Calculated properties

With PBEsol, we obtain for FePt6Cu in P4/mmm an atomic volume of 14.2 Å^3/atom.
With MACE-MPA-0 (machine-learned potential), we obtain for Cd3Hg3S4Te2 in P3m1 an atomic volume of 30.0 Å^3/atom.
With PBEsol, we obtain for Fe5Al6 in Immm (-1% biaxial strain in the (010) plane) an atomic volume of 12.5 Å^3/atom.
With r²SCAN+D3(BJ), we obtain for HfTiS3Se in Pm an atomic volume of 21.4 Å^3/atom.
Calculations on MnS6F2 in C2/m with rev-vdW-DF2 yield an atomic volume of 18.5 Å^3/atom.
With PBEsol, we obtain for Ga2Al2PAs3 in P3m1 (+1% uniaxial strain along [0001]) an atomic volume of 22.3 Å^3/atom.
With r²SCAN+rVV10, we obtain for Ca5Ga4Pb in P4/mmm an atomic volume of 25.0 Å^3/atom.
Calculations on Cd2Pd6B in Fm-3m with PET-MAD-S 1.6 (machine-learned potential) yield an atomic volume of 15.0 Å^3/atom.